the aqueous cleavage of the Si-N bond of Si(OSiH3)(NH2)2-NHSiH3 (a cluster model of silicon oxynitride) by HF with H3O⁺, 3 further explicit waters, etchant at 1 mol/L, its parts already together, associative path | ωB97M-V/SMD//B3LYP-D4 (remark: this method missed its lab check) | G_rel of the 4th intermediate (adduct, 25 °C, separated reactants as reference) -76.6 kJ mol⁻¹ | TS5 Gibbs energy minus the sum of the isolated reactant Gibbs energies (2 H transfers, T = 25 °C) -74.2 kJ mol⁻¹ | free energy of intermediate 5 (adduct) at 25 °C with respect to the separated reactants -131.9 kJ mol⁻¹ | G(TS6, Si-N breaking) − G(separated reactants) at 25 °C -111.4 kJ mol⁻¹ | ΔG(separated reactants → product complex) at 25 °C -132.6 kJ mol⁻¹
Rh (space group #225), under (110)[001] shear, all other stress components relaxed | DFT (r2SCAN) (remark: not checked against measurements; run without spin, though a magnetic state lies lower at the highest stress; in r2SCAN an instability sets in before the peak) | engineering shear strain γ at the ideal shear strength 28 %
Si–H bond-breaking reaction of Si(SiH3)3–H, a cluster model for Si, with F⁻(aq), extra explicit H2O: 3, etchant: 1 mol/L, pathway: direct, no adduct | LC-ωPBE-D3(BJ)/SMD//B3LYP-D4 (remark: this method missed its lab check; the change with temperature is unreliable) | log10 of the per-bond transition state theory rate in s⁻¹ at 80 °C in 1 M etchant -8.7
gaseous Zn(OH)(iPr-amd), name: (N,N'-diisopropylacetamidinato)(hydroxo)zinc | binary-encounter-Bethe (BEB) theory on Hartree-Fock orbitals with an ωB97M-V threshold (remark: not checked against measurements) | total electron-impact ionization cross section at 50 eV 25.3 Å² | total electron-impact ionization cross section at 70 eV 27.5 Å² | total electron-impact ionization cross section at 100 eV 27.4 Å² | total electron-impact ionization cross section at 200 eV 22.6 Å² | total electron-impact ionization cross section at 500 eV 13.8 Å² | total electron-impact ionization cross section at 1000 eV 8.54 Å²
amorphous In2O3 | DFT (r2SCAN) (remark: a learned potential made the glass; sensitive to soft modes) | ionic part of the static dielectric constant 11.8
CH2C(CH)CH* → CHC(CH)CH* + H* on the Si-terminated (10-11) surface of hexagonal MoSi2 | harmonic transition-state theory on r2SCAN+rVV10//rev-vdW-DF2 (remark: the same calculation in rev-vdW-DF2 missed its lab check on barriers; a much lower path may exist) | log10(k1/s⁻¹), forward step, T = 200 °C 4.1 | log10(k1/s⁻¹), forward step, T = 300 °C 5.7 | log10(k1/s⁻¹), forward step, T = 400 °C 6.8 | log₁₀(k_−1/s⁻¹), reverse step, per site with θ = 1 for each reacting adsorbate, T = 300 °C 5.1
reaction Ni(Me-amd)* → Ni* + Me-amd* on Al/Ni-terminated NiAl(110), Me-amd: N,N'-dimethylacetamidinate | optB88-vdW//rev-vdW-DF2 (remark: this method puts whole depositions too far uphill) | reaction energy at infinite separation of the adsorbed species 0.21 eV
the reaction MoNCl* → MoCl* + N* on Mo/N-terminated β-Mo2N(001) | harmonic transition-state theory on r2SCAN+rVV10//rev-vdW-DF2 (remark: the same calculation in rev-vdW-DF2 missed its lab check on barriers; the surface itself rearranges) | log10(k1/s⁻¹), forward step, T = 200 °C 2.7 | log10(k1/s⁻¹), forward step, T = 300 °C 4.5 | log10(k1/s⁻¹), forward step, T = 400 °C 5.7 | log₁₀(k_−1/s⁻¹), reverse step, per site with θ = 1 for each reacting adsorbate, T = 300 °C 8.6
ferroelectric t-BaTiO3(001) (P4mm) between (001)-oriented iridium plates with no voltage across them, 16 cation planes thick, ending in TiO2 below and BaO above, fcc Ir strained to fit the film, abrupt single-domain model, at the bottom electrode | LDA on r2SCAN+rVV10 geometries (remark: the same calculation in r2SCAN+rVV10 missed its lab check; a band edge may be pinned at the Fermi level; carriers spilled into the film in r2SCAN+rVV10, so barriers and fields reflect a pinned band edge, not the interface; includes any change in the interface's bonding) | change in electron barrier height on polarisation reversal (pointing away from the electrode minus towards it) 0.52 eV
zinc blende SiC, cobalt on the carbon site, net charge +1, off-centre Co in the optimised geometry, akin to an interstitial with an adjacent vacancy, scattering by mobile carriers omitted | PBEsol (partly with r2SCAN force constants) + T-matrix and Boltzmann transport (remark: the same calculation in r2SCAN missed its lab check on dopants that give free carriers; the defect's scattering is probably a little low; may not be converged in the phonon mesh; from a small supercell, whose images affect the defect strongly; rough, as a distortion around the defect is nearly unstable) | 300 K lattice thermal conductivity at a defect density of 1E17 cm-3 479 W/mK | 300 K lattice thermal conductivity at a defect density of 1E18 cm-3 453 W/mK | kL (300 K, defect conc. 1e19 cm⁻³) 329 W/mK | κL at 300 K with 1 × 10²⁰ defects/cm³ 125 W/mK
oxygen interstitial in a-InGaZnO4, site with a peroxo group for q = 0, binding Ga (1.88 Å) and Zn (2.07 Å) through one O, and two Zn (2.00, 2.22 Å) through the other | HISS (remark: a learned potential made the glass; not checked against measurements, and a related check on crystals missed; a single hole may be bound too weakly; one site in one model; includes a lasting rearrangement of the glass) | (-1/-2) defect level below the bottom of the conduction band 2.04 eV | (-1/-2) defect level above the top of the valence band 1.45 eV
Nb(110) with 3.3 Cl per nm² on its terrace, etch step *NbCl + *Cl → NbCl2(g) (the Nb is an adatom, and takes Cl from the terrace), 1.23 nm² cell | r2SCAN+rVV10 (remark: the open-shell product is less sure) | ΔZPE of reaction with the products at infinite separation -0.05 eV
intermediate for Si-O bond breaking in SiO2 wet etching by aqueous F⁻ (cluster model Si(OH)2F-OSiH3), 3 further explicit waters, etchant at 1 mol/L, associative path; at this point: adduct | ωB97M-V/SMD//B3LYP-D4 | Wiberg bond index of the Si–O bond to the leaving group 0.66 | charge of the central Si in Knizia's intrinsic atomic orbital scheme 1.94 e | IAO charge on the leaving O -1.03 e
the reaction CH3CH2CHC* → CH3CHCHC* + H* on Ni(111) | r2SCAN+rVV10//rev-vdW-DF2 (remark: the same calculation in rev-vdW-DF2 missed its lab check) | activation energy from the adsorbed reactant 0.84 eV
interstitial H near the interface of amorphous HfO2 on amorphous Al2O3, 4.5 Å into the amorphous HfO2 from interface 2, bonded to 1 O at charge +1, bonded to 2 Hf at charge -1 | TASK (remark: one site in one model; the H stays a proton, with its electrons on the stack's own atoms; not converged with the cell's size; the same calculation in HSE06 missed its lab check) | Hubbard U of the defect level, U_eff, with q = 0 as the middle charge state -3.38 eV
gaseous Si(CF3)F2, name: difluoro(trifluoromethyl)silicon | ωB97M-V//ωB97X-D3(BJ) | Si 3p weight in the excess-electron MO of the relaxed anion 39 % | Si 3s weight in the excess-electron MO of the relaxed anion 32 % | F 2p weight in the excess-electron MO of the relaxed anion 16 % | proportion of the added electron's orbital lying outside the occupied shells of the free atoms at the optimized anion geometry 5 % | r.m.s. radius of the attached electron's orbital in the geometry-optimised anion 1.7 Å